First-principles data

Q: What does PBEsol give for Si: the Si(001) surface with 1 B and 2 Si added, structure bf8204?
A: The energy referenced to the starting point is -0.28 eV.